{"compound": "reduced-density amorphous SiO₂", "system": "one CO2 molecule, at the saddle point for passage through one cell's bottleneck, whose centre lies 2.91 Å from the closest atom of the undistorted glass network, closest approach 2.93 Å between O and O", "method": "r²SCAN+rVV10", "remark": "the glass is a bond-switching model; one of the path's saddles is unconfirmed, so the barrier may be too low; the top is approximate, as no saddle converged", "harmonic wavenumber ν̃ of the highest-frequency guest mode in a rigid glass matrix [cm-1]": 2410, "harmonic vibrational frequency of the guest's 2nd highest mode with the glass atoms frozen [cm-1]": 1350, "harmonic wavenumber ν̃ of the 3rd highest guest mode in a rigid glass matrix [cm-1]": 640, "4th highest harmonic frequency from the guest-only partial Hessian [cm-1]": 640, "5th highest harmonic frequency from the guest-only partial Hessian [cm-1]": 100, "6th highest harmonic frequency from the guest-only partial Hessian [cm-1]": 80}
{"compound": "non-crystalline MgAl₂O₄", "system": "one He atom, static, min.-energy site, 1 cell, d(center–nearest atom) = 2.47 Å in pristine glass, min. contact d(He···Al) = 2.49 Å", "method": "r²SCAN+rVV10", "remark": "a learned potential made the glass", "harmonic wavenumber ν̃ of the highest-frequency guest mode in a rigid glass matrix [cm-1]": 380, "harmonic vibrational frequency of the guest's 2nd highest mode with the glass atoms frozen [cm-1]": 300, "harmonic wavenumber ν̃ of the 3rd highest guest mode in a rigid glass matrix [cm-1]": 210}
{"compound": "non-crystalline Na₂Si₂O₅", "system": "one H2O molecule, at one cell's bottleneck, in a ring of 4 Na, 2 Si and 6 O atoms, centred 1.45 Å from the nearest atom of the undisturbed glass, closest contact H to O 1.53 Å, at the transition state", "method": "r²SCAN+rVV10", "remark": "a learned potential made the glass; bonds of the glass change; for the intact gas, which may also react with the glass; a lower path may be missing", "harmonic wavenumber ν̃ of the highest-frequency guest mode in a rigid glass matrix [cm-1]": 3790, "harmonic vibrational frequency of the guest's 2nd highest mode with the glass atoms frozen [cm-1]": 2830, "harmonic wavenumber ν̃ of the 3rd highest guest mode in a rigid glass matrix [cm-1]": 1570, "4th highest harmonic frequency from the guest-only partial Hessian [cm-1]": 990, "5th highest harmonic frequency from the guest-only partial Hessian [cm-1]": 660, "6th highest harmonic frequency from the guest-only partial Hessian [cm-1]": 590}
{"compound": "non-crystalline La₂Si₂O₇", "system": "one H2O molecule, at one cell's bottleneck, in a ring of 3 La, 1 Si and 4 O atoms, centred 1.66 Å from the nearest atom of the undisturbed glass, closest contact H to O 1.40 Å, at the transition state", "method": "r²SCAN+rVV10", "remark": "a learned potential made the glass; bonds of the glass change; for the intact gas, which may also react with the glass", "7th highest harmonic frequency from the guest-only partial Hessian [cm-1]": 460, "8th highest harmonic frequency from the guest-only partial Hessian [cm-1]": 400}